Formula	Space group	Method	Remark	ΔH_f [eV/atom]
Sb2 Sc1 V2 Zr1	I4mm	SCAN+rVV10	-	-0.59
Be1 O2	Pa-3	SevenNet-0 (machine-learned potential)	-	-1.37
Al2 In1 N1 P2	Imm2	PET-MAD-S 1.6 (machine-learned potential)	-	-0.66
Ca1 Ga1 Ge1 Pd1	R3m	SCAN+rVV10	doubtful: it includes the strain energy of another functional's geometry	-0.68